Simulation summary

With PBE0-D3(BJ)//ωB97X-D3(BJ), we obtain for the gas-phase dissociative electron attachment e⁻ + iPrOH → CH3CH(CH2)OH⁻ + H (parent molecule: isopropanol) (remark: not checked against measurements) a thermochemical reaction threshold ΔE(0 K) of 3.69 eV. With PBE0-D3(BJ)//ωB97X-D3(BJ), we obtain for ion-pair production in the gas phase (e + SnF3(NH2) → NH2⁺ + SnF3⁻ + e) (remark: not checked against measurements) a thermochemical reaction threshold ΔE(0 K) of 10.06 eV. With r2SCAN-D4//ωB97X-D3(BJ), we obtain for the gas-phase dissociative electron attachment e⁻ + YI2(OH) → YI(OH) + I⁻ (remark: not checked against measurements) a thermochemical reaction threshold ΔE(0 K) of 0.92 eV. With CCSD(T)//ωB97X-D3(BJ), we obtain for the gas-phase ion-pair formation e⁻ + ZnEt(SH) → Zn(SH)⁻ + C2H5⁺ + e⁻ (remark: not checked against measurements) a thermochemical reaction threshold ΔE(0 K) of 9.32 eV.